MgTe (F-43m) by r2SCAN+rVV10 → calculated density 3.78 g cm⁻³, E_coh 3.19 eV per atom [experiment: MgTe (phase not stated): cohesive energy 132 kcal/mol (four-coordinate structure); MgTe (wurtzite, P63mc): density 3.85 g/cm³]
Al11BiAg12Se12S12 (P1, No. 1) by r2SCANh → net spin moment 0.0 μB/atom
GaTaFe2 (Fm-3m, No. 225) by r2SCAN → heat of formation -0.2 eV per atom
copper germanium sulfide (Imm2, No. 44), (100) surface by r2SCAN → γ_surf 0.4 J/m²